First-principles data

Q: What does r2SCAN give for substitutional Co on the Al sublattice at the Σ3 (112)/[1-10] STGB in L1_2 Al3Sc (most stable site, one solute atom per 1.64 nm²)?
A: The minimum Co-Al distance from the solute is 2.53 Å, the minimum Co-Sc distance from the solute is 2.70 Å, the μ_Hirshfeld(Co solute) is 1.13 μ_B and the atomic volume of the Co solute (Voronoi) is 14.7 Å3.